Computed values

compound & case & method & remark & result \\
\hline
amorphous HfO₂ with 6.7 OH/nm² & tetrakis(dimethylamido)hafnium adsorbed on a full inhibitor layer of acetic acid (bound by AcOH + OH* → C2H3O2* + H2O; 6.7 per nm²), lateral cell area 1.19 nm², under 10 Pa of gas & transition-state theory on HSE06-D3(BJ)//r2SCAN+rVV10 & not checked against measurements; one patch of a glass that a learned potential made; with estimated vibrations & log10 of the equilibrium fractional coverage by the intact molecule, ignoring reactions (250 °C) -12.8 \\
amorphous SiO2 with 4.1 OH per nm² & SnCl4 adsorbed, 1.45 nm² cell, gas at 10 Pa & transition-state theory on rev-vdW-DF2//r2SCAN+rVV10 & not checked against measurements; one patch of a glass that a learned potential made; the slab has a lower form & log10 of the equilibrium fractional coverage by the intact molecule, ignoring reactions (250 °C) -7.3 \\
pristine Cu(111) & tricarbonyl(trimethylenemethane)ruthenium adsorbed on a full inhibitor layer of 1-octanethiol (bound by OctSH → C8H17S* + ½ H2; 6.1 per nm²), less one molecule per cell,, lateral cell area 1.48 nm², under 10 Pa of gas & transition-state theory on optB88-vdW//r2SCAN+rVV10 & not checked against measurements; with estimated vibrations & log10 of the equilibrium fractional coverage by the intact molecule, ignoring reactions (250 °C) -6.9 \\
a-Si₃N₄ surface bearing 4.3 NH₂ groups and 4.3 NH groups per nm² & MoO2Cl2 adsorbed on a full inhibitor layer of butanoic acid (bound by nPrCOOH + NH2* → C4H7O2* + NH3; 4.3 per nm²), less one molecule per cell,, lateral cell area 1.16 nm², under 10 Pa of gas & transition-state theory on ωB97M-V//r2SCAN+rVV10 & not checked against measurements; one patch of a glass that a learned potential made; the slab has a lower form; with estimated vibrations & log10 of the equilibrium fractional coverage by the intact molecule, ignoring reactions (400 °C) -7.0 \\